Computed values

| Compound | Case | Theory | Remark | Result |
|---|---|---|---|---|
| Ge dangling bond with O_3 back-bonding and an added H, near the GeO2-on-Ge(111) interface | z = 5.9 Å into amorphous GeO2, with z = 0 at interface 2 | HISS | one site in one model; a lower structure may be missing; not checked against measurements | binding energy (positive if bound) relative to a free H atom (charge 0 before and after) 3.76 eV; binding energy (positive if bound) relative to a free H atom (Fermi level at the CBM of Ge) 3.63 eV |
| C on O's site with added H near the interface of amorphous SiO2 on amorphous InGaZnO4 (model 2) | 6.6 Å into the amorphous InGaZnO4 from interface 1 | DFT (r2SCAN) | one site in one model; not checked against measurements | binding energy (positive if bound) relative to a free H atom (charge -1 before and after) 3.69 eV |
| C replacing O, plus added H, near the interface of an amorphous HfO2 layer on amorphous In3GaZn2O8 | z = 6.4 Å into amorphous In3GaZn2O8, with z = 0 at interface 2 | hybrid DFT (HSE06) | one site in one model; includes a wider rearrangement of the stack; not checked against measurements | binding energy (positive if bound) relative to a free H atom (charge +4 before and after) 0.73 eV |
| C replacing O, plus added H, near the interface of an amorphous Al2O3 layer on amorphous In3GaZn2O8 | z = 2.3 Å into amorphous In3GaZn2O8, with z = 0 at interface 1 | hybrid DFT (HSE06) | one site in one model; a nearby site is lower; a lower state of another sort isn't counted; includes a wider rearrangement of the stack; its depth differs with its charge; not checked against measurements | binding energy (positive if bound) relative to a free H atom (charge +4 before and after) 1.26 eV |
| N dangling bond back-bonded to two Si with H added, near the interface of Si3N4 with the polar faces of GaN | 5.3 Å into amorphous Si3N4 from interface 1 (Ga face, (0001), of GaN) | hybrid DFT (HSE06) | one site in one model; a lower structure may be missing; not checked against measurements | binding energy (positive if bound) relative to a free H atom (Fermi level at mid-gap of GaN) 4.24 eV; binding energy (positive if bound) relative to a free H atom (Fermi level at the CBM of GaN) 3.18 eV |
| •N≡Ga2Al dangling bond with an added H, near the interface of Si3N4 on polar-face Al0.25Ga0.75N | distance from interface 2 1.0 Å, within Al0.25Ga0.75N, (000-1) N-face in contact with Si3N4 | hybrid DFT (HSE06) | one site in one model; the defect moves or rebonds away from this site; a lower structure may be missing; not checked against measurements | binding energy (positive if bound) relative to a free H atom (Fermi level at mid-gap of Al0.25Ga0.75N) 3.45 eV; binding energy (positive if bound) relative to a free H atom (Fermi level at the CBM of Al0.25Ga0.75N) 1.59 eV |
| C on Ga's site with added H near the interface of Al2O3 on GaN(0001) | distance from interface 1 1.3 Å, within GaN, (0001) Ga-face in contact with Al2O3 | DFT (r2SCAN) | one site in one model; the passivant doesn't stay bonded at the defect; its depth differs with its charge; not checked against measurements | binding energy (positive if bound) relative to a free H atom (Fermi level at the VBM of GaN) 4.30 eV; binding energy (positive if bound) relative to a free H atom (Fermi level at mid-gap of GaN) 3.12 eV |
| near-interface V_O plus H for Al2O3 on In-terminated InAs(001) | 0.4 Å into the amorphous Al2O3 from interface 1, the upper cation-terminated (001) face of InAs against Al2O3 | DFT (r2SCAN) | one site in one model; includes a wider rearrangement of the stack; a lower structure may be missing; not checked against measurements | binding energy (positive if bound) relative to a free H atom (Fermi level at the VBM of InAs) 2.75 eV; binding energy (positive if bound) relative to a free H atom (Fermi level at mid-gap of InAs) 2.75 eV; binding energy (positive if bound) relative to a free H atom (Fermi level at the CBM of InAs) 2.75 eV |
| H-decorated V_O near the interface of HfO2/SiO2/Si(001), model 2 | interface 1 (upper Si(001) against SiO2) + 0.8 Å into a-SiO2 | hybrid DFT (HSE06) | one site in one model; the passivant doesn't stay bonded at the defect; its depth differs with its charge; not checked against measurements | binding energy (positive if bound) relative to a free H atom (Fermi level at the CBM of Si) 1.67 eV |
| O vacancy with added H near the amorphous Al2O3/amorphous InGaZnO4 interface | z = 1.2 Å into amorphous Al2O3, with z = 0 at interface 1 | DFT (r2SCAN) | one site in one model; the defect moves or rebonds away from this site; a lower structure may be missing; the passivant doesn't stay bonded at the defect; includes a wider rearrangement of the stack; its depth differs with its charge; not checked against measurements | binding energy (positive if bound) relative to a free H atom (charge +2 before and after) 1.23 eV |
| N occupying a lattice site of Si with additional H near the interface between a film of HfO2 and its Si(001) substrate | 1.8 Å into the silicon from its upper (001) interface with HfO2 (interface 1) | HISS | one site in one model; includes a wider rearrangement of the stack; the passivant doesn't stay bonded at the defect; not checked against measurements | binding energy (positive if bound) relative to a free H atom (charge +1 before and after) 1.64 eV; binding energy (positive if bound) relative to a free H atom (charge -1 before and after) 1.80 eV |
| C on Si's site with added H near the interface of nitrided SiO2 on 4H-SiC(11-20) | interface 1, depth 6.8 Å on the 4H-SiC side | hybrid DFT (HSE06) | one site in one model; not checked against measurements | binding energy (positive if bound) relative to a free H atom (Fermi level at the CBM of 4H-SiC) 2.00 eV |